Computed values

* trigonal ZrCs2Br6 (space group P-3m1, no. 164): PBEsol volume 34.6 Å³ per atom
* monoclinic Al4InSb4P (space group Cm, no. 8): r²SCAN+rVV10 (remark: doubtful: it includes the strain energy of another functional's geometry) energy of formation -0.28 eV per atom
* LuZnGa3 (space group I4mm): AM05 density of states within about 0.2 eV of the Fermi level 0.269 states/eV per atom
* trigonal InSc2N3 (space group P-3m1, no. 164), pressurized to 8 GPa: G0W0+BSE refractive index at 589 nm with excitons 3.102
* monoclinic CuYLa2O6 (space group P2/m, no. 10): PBEsol (remark: doubtful) static permittivity 24.4
* rhombohedral Cu3Ir4 (space group R3, no. 146), pressurized to 20 GPa: optB86b-vdW density of states within about 0.2 eV of the Fermi level 0.904 states/eV per atom
* monoclinic FeIn2Cu3S6 (space group C2, no. 5): PET-OMat-S (machine-learned potential) (remark: not the ground state) energy of formation -0.43 eV per atom
* YCd5 (space group F-43m): MACE-MPA-0 (machine-learned potential) (remark: without LO-TO splitting) top optical phonon 179 cm⁻¹
* tetragonal Al4Ga2PdLa (space group P4/mmm, no. 123): PET-MAD-S 1.6 (machine-learned potential) volume 18.8 Å³ per atom
* tetragonal Mo3Ti (space group P4/nmm, no. 129): PBEsol volume 15.3 Å³ per atom
* ZrIr2Ga (space group P4/mmm): r2SCAN calculated band gap 0.00 eV
* orthorhombic Zn4CdSe4Te (space group Imm2, no. 44): PBE0 calculated band gap 2.22 eV